First-principles data

crystal & space group & system & theory & remark & result \\
\hline
RaGa$_{2}$SiSe$_{6}$ & P1 & neutral V$_\text{Se}$ center (site 5 of 6), relative to the pure elements, supercell of 30 atoms & OFR2 & doubtful: it includes the strain energy of another functional's geometry & ΔE$_{f}$ 2.05 eV \\
Fe$_{3}$Ni(0001) & R-3m & film thickness 5.7 Å & DFT-HSE06 & doubtful: it includes the strain energy of another functional's geometry & E$_{surf}$ 2.15 J/m² \\
Ru$_{2}$CoNi$_{2}$Al$_{5}$ & P4mm & - & HSEsol & - & calculated bandgap 0.00 eV \\
LiLuTe$_{2}$ & P-3m1 & - & DFT (LDA) & - & electron effective mass 0.44 m0 \\